DFT results

Ta3TiCu3 (space group P-6m2) by EAM (force field) -> incompressibility 127 GPa
Sc3SiC (space group Pm-3m, no. 221) by DFT (LDA) -> incompressibility 121 GPa
AgZnPS4 (space group I-4, no. 82) by SevenNet-l3i5 (machine-learned potential) -> incompressibility 36 GPa
Cs4IrS2O2 (space group P-1, no. 2) by DFT (r2SCAN) -> incompressibility 21 GPa